Calculated properties

| compound | space group | case | method | charge gap of the paramagnetic DMFT solution [eV] | largest long-lived local moment along one axis in paramagnetic DMFT [μ_B] | largest equal-time local moment along one axis in DMFT [μ_B] |
|---|---|---|---|---|---|---|
| Mn3ZnC | Pm-3m | double counting: fixed, kelvin: 600 | PBEsol+DMFT at 600 K with a fixed double counting, paramagnetic | 0.0 | 2.7 | 3.09 |